DFT results

Calculations on Ti3SiC (Pm-3m) with DFT (PBEsol) yield a volume of 13.6 A^3/atom.